Compound, Space group, System, Theory, Result
La3Ti2TaO11, Pmc21, -, r2SCAN meta-GGA, bulk modulus B0 141 GPa
tetragonal Cu1 Nb1 Rh1, "I4mm, #107", -, r2SCAN meta-GGA, interband ε2 averaged over 800–2500 nm 28
trigonal K1 O6 Te1 V1, "P-31c, #163", -, r2SCAN meta-GGA, conduction-band effective mass parallel to the ab plane 0.79 m_e
cubic Ba1 Cu3 Se3, "Pm-3n, #223", -, r2SCAN meta-GGA, "abs. cross section per particle volume (small sphere in water, 400–700 nm) 3.7 μm²/μm³; abs. cross section per particle volume (small sphere in water, 700–1350 nm) 17 μm²/μm³"
hexagonal As3 Ca5 H1, "P63/mcm, #193", -, r2SCAN meta-GGA, valence-band separation Ev1 − Ev2 1.48 eV
tetragonal Nb2 Ni1 Rh1, "P4/mmm, #123", -, r2SCAN meta-GGA, spectral width of the indefinite-permittivity range 0.00 eV; interband ε2 averaged over 800–2500 nm 43
tetragonal Br4 K2 O2 Os1, "I4/mmm, #139", -, r²SCAN+rVV10, 3p orbital population per K atom (occupied states) 6.0; centre of gravity of the occupied K 3p states with respect to the top of the valence band -12.40 eV; 5d orbital population per Os atom (occupied states) 5.6; centre of gravity of the occupied Os 5d states with respect to the top of the valence band -4.00 eV; 2p orbital population per O atom (occupied states) 4.6; centre of gravity of the occupied O 2p states with respect to the top of the valence band -3.16 eV
orthorhombic Cu1 O4 Pd1 Sc1, "Imma, #74", -, r2SCAN meta-GGA, volume per atom 11 A^3/atom
orthorhombic Ba1 Ca1, "Pmma, #51", -, r2SCAN meta-GGA, reflectance (λ = 450 nm) 55 %; reflectance (λ = 550 nm) 53 %; reflectance (λ = 633 nm) 52 %; reflectance (λ = 650 nm) 51 %
tetragonal Mn4 Ni5 Zn1, "P4/mmm, #123", -, r2SCAN meta-GGA, nearest-neighbour Ni–Zn distance 2.49 Å; nearest-neighbour Mn–Ni distance 2.50 Å
rhombohedral Hf1 Ni2 O6 Sn1, "R3, #146", -, r²SCAN+U, "ratio of bulk to shear moduli (K/G) 2.17; longitudinal wave speed cL 6.44 km s⁻¹; sound velocity vT (shear mode) 3.44 km s⁻¹; average sound velocity 3.85 km s⁻¹; Debye temperature θD 513 K; κL,min 1.5 W m-1 K-1"
C15 GdFe2, -, 155Gd Mössbauer spectrum, r2SCAN meta-GGA, isomer shift δ at the Gd site referred to a source embedded in SmPd3 0.06 mm/s; Gd quadrupole interaction eQV_zz 0.00 mm/s
monoclinic Fe1 La1 Mg1 O6 Sn1, "Pc, #7", -, r²SCAN+U, magnetization M 0.0 μ_B/atom
NiGaSi, F-43m, -, r2SCAN meta-GGA, absorptive part of the interband relative permittivity at 0.5 eV 28; absorptive part of the interband relative permittivity at 0.75 eV 7.0; absorptive part of the interband relative permittivity at 1 eV 2.8; absorptive part of the interband relative permittivity at 1.25 eV 3.1; absorptive part of the interband relative permittivity at 1.5 eV 3.9; absorptive part of the interband relative permittivity at 2 eV 5.5
monoclinic As2 H2 K1 O8 Sc1, "C2/c, #15", -, r2SCAN meta-GGA, nearest-neighbour H–O distance 0.99 Å; nearest-neighbour As–O distance 1.67 Å; nearest-neighbour Sc–O distance 2.06 Å; nearest-neighbour K–O distance 2.70 Å
monoclinic C1 Ga1 Ti3, "C2/m, #12", -, r2SCAN meta-GGA, unscreened plasma frequency 3.14 eV; root-mean-square Fermi velocity 2.83 ×10⁵ m/s; resistivity–mean free path product (ρλ) 15.2 ×10⁻¹⁶ Ω m²; minimum plasma energy ħω_p 1.75 eV; maximum plasma energy ħω_p 4.78 eV; resistivity–mean free path product along the best axis 7.19 ×10⁻¹⁶ Ω m²
orthorhombic Ir1 Nb5, "Cmmm, #65", -, r2SCAN meta-GGA, volume per atom 17 A^3/atom
monoclinic F6 Hg3 S2 V1, "C2/m, #12", -, r²SCAN+U+rVV10, average electron effective mass 6.00 m_e
orthorhombic La1 Mn4 Si2, "Cmmm, #65", -, r2SCAN meta-GGA, La 5d partial density of states at the Fermi level per eV per La atom 0.83; La 4f partial density of states at the Fermi level per eV per La atom 0.059; Mn 3d partial density of states at the Fermi level per eV per Mn atom 0.46; Si 3p partial density of states at the Fermi level per eV per Si atom 0.15
TlRaIO6, P312, -, r²SCAN with spin–orbit coupling, spin splitting of the valence band 51 meV; conduction-band spin splitting 0.00 meV
monoclinic Au1 Pd1 Te4, "C2/m, #12", -, r²SCAN+rVV10, average Bader charge of Pd -0.15 e; average Bader charge of Au -0.30 e; average Bader charge of Te 0.11 e
rhombohedral Cl5 K1 Na4, "R-3m, #166", -, r2SCAN meta-GGA, distance to the convex hull 12 meV/atom; atomization energy per atom 3.28 eV atom⁻¹; calculated density 2.16 g/cm³
monoclinic Na5 O6 U1, "C2/m, #12", -, HSE06 hybrid DFT, largest sphere-integrated O moment magnitude 0.18 μ_B
monoclinic Al1 Ca2 Ir2 Sn3, "Cm, #8", -, r2SCAN meta-GGA, absorptive part of the interband relative permittivity at 0.5 eV 39; absorptive part of the interband relative permittivity at 0.75 eV 39; absorptive part of the interband relative permittivity at 1 eV 22; absorptive part of the interband relative permittivity at 1.25 eV 15; absorptive part of the interband relative permittivity at 1.5 eV 16; absorptive part of the interband relative permittivity at 2 eV 13